Formula; Symmetry; Method; Remark; Result
potassium metagallate; P6₃/mmc; SCAN+rVV10; doubtful; hole mass (harmonic mean over directions) 1.542 m_e
CaYLiS₃; C2/m; DFT (PBEsol); doubtful; hole mass (harmonic mean over directions) 0.637 m_e
MgCd4Se5; R3m; DFT (r2SCAN); -; hole mass (harmonic mean over directions) 0.315 m_e
Ag₂HgGeS₄; I4̄2m; TASK; -; hole mass (harmonic mean over directions) 0.405 m_e
BaSr3AsSe2I; Pm; DFT (r2SCAN); -; "hole mass (harmonic mean over directions) 0.534 m_e; highest zone-centre vibration of the computed cell 158.9 cm⁻¹; energy of mixing from Ba4AsSe2I and Sr4AsSe2I in the P2/m structure 8.245 meV/atom"
CaMgSe₂; R3̄m; DFT (r2SCAN); -; hole mass (harmonic mean over directions) 0.437 m_e
Mg3In2O6; R3m; PBEsol+D3; doubtful; hole mass (harmonic mean over directions) 2.529 m_e
Ca2OsO6; P-3; r²SCAN+D3(BJ); -; hole mass (harmonic mean over directions) 2.235 m_e
Mg₂Zn₂TeS₃; Cm; hybrid DFT (HSE06); doubtful; hole mass (harmonic mean over directions) 0.552 m_e
RbLi2BiBr3Cl3; P1; DFT (PBEsol); doubtful; hole mass (harmonic mean over directions) 2.537 m_e
CaMg₂P₂O₈; R3̄; DFT (PBEsol); doubtful; hole mass (harmonic mean over directions) 3.179 m_e
Al₃BP₃N; Pmm2; r²SCAN+D3(BJ); doubtful; hole mass (harmonic mean over directions) 0.540 m_e
MgTlAlSeTe3; P1; r²SCAN+D3(BJ)-ATM; -; hole mass (harmonic mean over directions) 0.279 m_e
BeMg₃SeTe₃; Cm; vdW-DF3-opt1; -; hole mass (harmonic mean over directions) 0.500 m_e
BaBi₂O₆; P3̄1m; PBEsol+D3(BJ); doubtful; hole mass (harmonic mean over directions) 2.857 m_e
SrB₂C₂; I4/mcm; DFT (PBEsol); doubtful: the gap is so narrow that the bands may be inverted; hole mass (harmonic mean over directions) 0.508 m_e
GaB₄As₄Sb; Imm2; optPBE-vdW; -; hole mass (harmonic mean over directions) 0.218 m_e
BeCdGeO4; I-4; MS0; -; hole mass (harmonic mean over directions) 1.825 m_e
CsRbGa2S4; C2; DFT (PBEsol); -; "hole mass (harmonic mean over directions) 1.760 m_e; shear modulus (Hill average) 7.61 GPa; Young's modulus (Hill average) 19.67 GPa; highest zone-centre vibration of the computed cell 383.6 cm⁻¹; Poisson's ratio (Hill average) 0.292; longitudinal speed of sound in a polycrystal 2.740 km/s"
Be₂CdHgSe₄; I4̄; HLE17; -; hole mass (harmonic mean over directions) 0.532 m_e
Sn₃Si₅; P4̄3m; DFT (PBEsol); -; "hole mass (harmonic mean over directions) 0.159 m_e; shear modulus (Hill average) 41.78 GPa; Young's modulus (Hill average) 104.1 GPa; elastic constant C11 108.9 GPa; elastic constant C12 47.93 GPa"
KAl₂NbO₆; C2/m; DFT (PBEsol); doubtful; hole mass (harmonic mean over directions) 1.632 m_e
Mg2SiTe4; I-42m; DFT (PBEsol); doubtful; hole mass (harmonic mean over directions) 0.581 m_e
Be₂Zn₅S₅Te₂; R3m; DFT (r2SCAN); -; hole mass (harmonic mean over directions) 0.326 m_e